Calculated properties

B3LYP-D4/C-PCM predicts that HF-induced splitting of In(NH$_2$)$_2$(NH$_3$)-NHIn(NH$_2$)$_2$(NH$_3$) (InN model cluster) at its In–N bond under aqueous conditions (pathway with the entering group first bound to the metal, at 1 M etchant with 3 more explicit waters) (remark: this method missed its lab check; the metal has fewer neighbors than in many solids, so may react far more easily than its film; the metal may hold too few waters; ωB97M-V's barriers on metals are below measured ones; forms with a further bridge, which can be much lower, were left out) has a Gibbs free energy increase at 25 °C between the two points that define the ωB97M-V barrier of 52.6 kJ mol⁻¹.
B3LYP-D4/C-PCM predicts that the aqueous cleavage of the Si-H bond of Si(OSiH3)(SiH3)2-H (a cluster model of silicon's native oxide) by acid hydrolysis with H3O⁺ (3 more waters included explicitly, 1 mol dm⁻³ etchant, proceeds directly with no adduct) (remark: this method missed its lab check; a structure keeps a stray imaginary mode; probably too high, as the hydronium must stay beside the bond) has a Gibbs free energy increase at 25 °C between the two points that define the ωB97M-V barrier of 133.9 kJ mol⁻¹.
B3LYP-D4/C-PCM predicts that the cleavage of the Si–N bond in the silicon nitride model cluster Si(NHSiH$_3$)(NH$_2$)$_2$-NH$_2$ by aqueous HF$_2$⁻ in the presence of NH$_4$⁺ (3 extra explicit H2O, [preassociated etchant] = 1 M, associative mechanism) (remark: this method missed its lab check; ωB97M-V's Si-N barriers are far below those from measured etch rates) has a Gibbs free energy increase at 25 °C between the two points that define the ωB97M-V barrier of 22.2 kJ mol⁻¹.
B3LYP-D4/C-PCM predicts that the Ge-Ge bond scission of the Ge model cluster GeH(GeH$_3$)(OH)-GeH$_3$ by F⁻ in the presence of NH$_4$⁺ in water (3 additional explicit water molecules, 1 M preassociated etchant, direct pathway without adduct formation) (remark: this method missed its lab check; ωB97M-V's barriers for Ge and SiGe are far above those from measured etch rates) has a Gibbs free energy increase at 25 °C between the two points that define the ωB97M-V barrier of 139.7 kJ mol⁻¹.
B3LYP-D4/C-PCM gives Si-Si bond cleavage in Si(SiH$_3$)F$_2$-SiH$_3$ (a cluster model of silicon) by HF$_2$⁻ in aqueous solution (no further explicit waters, etchant at 1 mol/L, associative path) (remark: this method missed its lab check; with so few waters the barrier may be far off) a Gibbs free energy increase at 25 °C between the two points that define the ωB97M-V barrier of 77.7 kJ mol⁻¹.
B3LYP-D4/C-PCM predicts that the H$_3$PO$_4$-mediated splitting of the Hf–O bond in the Hf(OH)$_3$-OSi(OH)$_3$ cluster model of hafnium silicate in aqueous media (pathway with the entering group first bound to the metal, at 1 M etchant with 3 more explicit waters) (remark: this method missed its lab check; the metal has fewer neighbors than in many solids, so may react far more easily than its film; the metal may hold too few waters; ωB97M-V's barriers on metals are below measured ones; forms with a further bridge, which can be much lower, were left out) has a Gibbs free energy increase at 25 °C between the two points that define the ωB97M-V barrier of 34.1 kJ mol⁻¹.
B3LYP-D4/C-PCM gives the H$_3$PO$_4$-aided attack of water that breaks the Ge–Ge bond of the Ge cluster model GeH(OH)$_2$-GeH$_3$ in the aqueous phase (3 more waters included explicitly, 1 mol dm⁻³ etchant, proceeds directly with no adduct) (remark: this method missed its lab check; ωB97M-V's barriers for Ge and SiGe are far above those from measured etch rates) a Gibbs free energy increase at 25 °C between the two points that define the ωB97M-V barrier of 154.7 kJ mol⁻¹.
B3LYP-D4/C-PCM predicts that the aqueous cleavage of the Si-Si bond of Si(OH)3-Si(SiH3)2GeH3 (a cluster model of SiGe) by OH⁻ (3 further explicit waters, etchant at 1 mol/L, associative path) (remark: this method missed its lab check) has a Gibbs free energy increase at 25 °C between the two points that define the ωB97M-V barrier of 68.4 kJ mol⁻¹.
B3LYP-D4/C-PCM predicts that the aqueous cleavage of the Ge-O bond of Ge(OH)3-OSiH3 (a cluster model of SiGe's oxide) by acid hydrolysis with H3O⁺ (2 further explicit waters, etchant at 1 mol/L, associative path) (remark: this method missed its lab check; probably too high, as the hydronium must stay beside the bond) has a Gibbs free energy increase at 25 °C between the two points that define the ωB97M-V barrier of 55.9 kJ mol⁻¹.
B3LYP-D4/C-PCM gives the reaction of the F⁻ anion with Ge(OH)$_3$–OGe(OH)$_3$ (model compound for GeO$_2$) that cleaves the Ge–O linkage in water (1 further explicit water, etchant at 1 mol/L, associative path) (remark: this method missed its lab check; with so few waters the barrier may be far off) a Gibbs free energy increase at 25 °C between the two points that define the ωB97M-V barrier of 51.1 kJ mol⁻¹.
B3LYP-D4/C-PCM gives the reaction of the F⁻ anion with Si(OH)$_2$F–OSiH$_3$ (model compound for SiO$_2$) that cleaves the Si–O linkage in water (associative pathway, 4 additional explicit waters, etchant concentration 1 mol/L) (remark: this method missed its lab check) a Gibbs free energy increase at 25 °C between the two points that define the ωB97M-V barrier of 51.0 kJ mol⁻¹.